Calculated properties

[r2SCAN meta-GGA] CsTi2SbO6 in P-3: E_form = -2.6 eV atom⁻¹
[DFT-LDA] Rb3Au3Zn4 (10-11) surface in P-3m1: E_surf = 0.6 J m⁻²
[DFT (PBEsol)] Sc2SnN in P63/mmc: phonon-limited resistivity along the most conductive direction at 300 K = 10.26 μΩ cm, resistivity anisotropy ρ_max/ρ_min = 4.51, resistivity due to phonon scattering at 77 K, calculated with Ziman's formula = 1.37 μΩ cm, phonon-limited temperature coefficient of resistivity α (300 K) = 0.417 % per K, Drude relaxation time at 300 K = 21.9 fs, unscreened plasma energy ħω_p calculated with the PBEsol functional = 4.01 eV
[r2SCAN meta-GGA] Ni3Sb in Pm-3m (remark: the magnetic order is undecided): magnetic energy difference ΔE = E_other − EFM (lowest-energy other order) = 1 meV per magnetic atom